Simulation summary

Q: What does r2SCAN give for Ga$_4$Au$_5$Cu [No. 12]?
A: The avg. Bader charge (Cu) is -0.22 e, the avg. Bader charge (Au) is -0.44 e and the avg. Bader charge (Ga) is 0.60 e.

Q: What does r2SCAN give for Zn$_2$Rh$_5$SiB$_2$ [No. 127]?
A: The avg. Bader charge (Rh) is -0.45 e, the avg. Bader charge (Zn) is 0.68 e, the avg. Bader charge (Si) is 0.75 e and the avg. Bader charge (B) is 0.06 e.

Task: estimate the r2SCAN result for WNbTa$_2$B$_4$ [No. 38].
Answer: avg. Bader charge (Ta) 1.25 e, avg. Bader charge (Nb) 1.10 e, avg. Bader charge (W) 0.53 e and avg. Bader charge (B) -1.03 e

Q: What does r2SCAN give for Cu$_4$Zr$_3$Ge$_2$ [No. 189]?
A: The avg. Bader charge (Zr) is 1.51 e, the avg. Bader charge (Cu) is -0.47 e and the avg. Bader charge (Ge) is -1.32 e.

Task: estimate the r2SCAN+rVV10 result for InBi$_3$S$_6$ [No. 36].
Answer: avg. Bader charge (Bi) 1.43 e, avg. Bader charge (In) 1.32 e and avg. Bader charge (S) -0.94 e

Q: What does r2SCAN give for Cu$_4$PtMg [No. 216]?
A: The avg. Bader charge (Mg) is 1.64 e, the avg. Bader charge (Pt) is -1.07 e and the avg. Bader charge (Cu) is -0.14 e.

Q: What does r2SCAN+rVV10 give for Sr3NbAs3O [Pnma]?
A: The avg. Bader charge (Sr) is 1.48 e, the avg. Bader charge (Nb) is 1.64 e, the avg. Bader charge (As) is -1.59 e and the avg. Bader charge (O) is -1.31 e.

Task: estimate the r2SCAN+rVV10 result for CuBiSe$_2$ [No. 62].
Answer: avg. Bader charge (Bi) 0.98 e, avg. Bader charge (Cu) 0.43 e and avg. Bader charge (Se) -0.70 e

Task: estimate the r2SCAN result for LaMgAl$_{11}$O$_{19}$ (lanthanum magnesium hexaaluminate) [No. 186].
Answer: avg. Bader charge (La) 2.20 e, avg. Bader charge (Mg) 1.74 e, avg. Bader charge (Al) 2.58 e and avg. Bader charge (O) -1.70 e

Q: What does r2SCAN give for La$_2$B$_8$O$_{15}$ [No. 13]?
A: The avg. Bader charge (La) is 2.27 e, the avg. Bader charge (B) is 2.44 e and the avg. Bader charge (O) is -1.60 e.

Task: estimate the r2SCAN result for Rh$_{12}$Y$_2$As$_7$ [No. 147].
Answer: avg. Bader charge (Y) 1.81 e, avg. Bader charge (Rh) -0.27 e and avg. Bader charge (As) -0.06 e

Q: What does r2SCAN give for Ir$_3$La$_2$Sb$_4$ [No. 62]?
A: The avg. Bader charge (La) is 1.59 e, the avg. Bader charge (Ir) is -1.19 e and the avg. Bader charge (Sb) is 0.10 e.

Task: estimate the r2SCAN+rVV10 result for RhAgCl$_4$ [No. 12].
Answer: avg. Bader charge (Ag) 0.61 e, avg. Bader charge (Rh) 1.01 e and avg. Bader charge (Cl) -0.40 e

Task: estimate the r2SCAN+rVV10 result for ThReBr [P-3m1].
Answer: avg. Bader charge (Th) 1.85 e, avg. Bader charge (Re) -1.14 e and avg. Bader charge (Br) -0.71 e

Q: What does r2SCAN give for PdMg$_2$Ba$_2$ [No. 15]?
A: The avg. Bader charge (Ba) is 0.94 e, the avg. Bader charge (Mg) is 0.42 e and the avg. Bader charge (Pd) is -2.71 e.

Task: estimate the r2SCAN+rVV10 result for BiIBr$_4$ [No. 15].
Answer: avg. Bader charge (Bi) 1.52 e, avg. Bader charge (I) 0.20 e and avg. Bader charge (Br) -0.43 e

Q: What does r2SCAN give for Fe$_2$Mg$_3$Y$_2$ [No. 65]?
A: The avg. Bader charge (Y) is 1.39 e, the avg. Bader charge (Mg) is 0.09 e and the avg. Bader charge (Fe) is -1.53 e.

Task: estimate the r2SCAN+U result for VPuInCl$_6$ [No. 163].
Answer: avg. Bader charge (In) 0.85 e, avg. Bader charge (Pu) 2.06 e, avg. Bader charge (V) 1.46 e and avg. Bader charge (Cl) -0.73 e

Q: What does r2SCAN give for InCu$_3$Y$_2$ [No. 69]?
A: The avg. Bader charge (Y) is 1.68 e, the avg. Bader charge (Cu) is -0.81 e and the avg. Bader charge (In) is -0.91 e.

Task: estimate the r2SCAN+rVV10 result for InF$_4$ [No. 12].
Answer: avg. Bader charge (In) 2.19 e and avg. Bader charge (F) -0.55 e

Task: estimate the r2SCAN result for InPbIO$_6$ [No. 149].
Answer: avg. Bader charge (Pb) 1.57 e, avg. Bader charge (In) 2.00 e, avg. Bader charge (I) 3.59 e and avg. Bader charge (O) -1.19 e

Task: estimate the r2SCAN result for Zn$_5$Ge [No. 65].
Answer: avg. Bader charge (Zn) 0.08 e and avg. Bader charge (Ge) -0.42 e

Q: What does r2SCAN+rVV10 give for In$_3$YSe$_4$ [No. 166]?
A: The avg. Bader charge (Y) is 1.92 e, the avg. Bader charge (In) is 0.83 e and the avg. Bader charge (Se) is -1.10 e.

Q: What does r2SCAN give for NiIr3Si2 [P-4m2]?
A: The avg. Bader charge (Ni) is 0.04 e, the avg. Bader charge (Ir) is -1.13 e and the avg. Bader charge (Si) is 1.68 e.

Task: estimate the r2SCAN+rVV10 result for AcTlCs$_2$Br$_6$ [No. 14].
Answer: avg. Bader charge (Cs) 0.86 e, avg. Bader charge (Tl) 0.69 e, avg. Bader charge (Ac) 2.15 e and avg. Bader charge (Br) -0.76 e

Task: estimate the r2SCAN result for Pt$_4$Ti$_3$Sb$_4$ [No. 121].
Answer: avg. Bader charge (Ti) 1.55 e, avg. Bader charge (Pt) -1.43 e and avg. Bader charge (Sb) 0.27 e

Q: What does r2SCAN give for Sr$_3$WO$_6$ (tristrontium tungstate) [No. 12]?
A: The avg. Bader charge (Sr) is 1.62 e, the avg. Bader charge (W) is 3.15 e and the avg. Bader charge (O) is -1.33 e.

Q: What does r2SCAN give for Mg3Pd7P2 [Cmmm]?
A: The avg. Bader charge (Mg) is 1.62 e, the avg. Bader charge (Pd) is -0.65 e and the avg. Bader charge (P) is -0.16 e.

Task: estimate the r2SCAN result for SrZrP$_2$O$_8$ [No. 164].
Answer: avg. Bader charge (Sr) 1.72 e, avg. Bader charge (Zr) 2.81 e, avg. Bader charge (P) 3.90 e and avg. Bader charge (O) -1.54 e

Task: estimate the r2SCAN result for InAg$_6$O$_8$Cl [No. 225].
Answer: avg. Bader charge (Ag) 1.05 e, avg. Bader charge (In) 1.97 e, avg. Bader charge (Cl) -0.76 e and avg. Bader charge (O) -0.94 e

Q: What does r2SCAN give for TaTi [No. 129]?
A: The avg. Bader charge (Ti) is 0.67 e and the avg. Bader charge (Ta) is -0.67 e.

Task: estimate the r2SCAN result for Ir$_4$HfMg$_3$ [No. 123].
Answer: avg. Bader charge (Mg) 1.62 e, avg. Bader charge (Hf) 1.80 e and avg. Bader charge (Ir) -1.66 e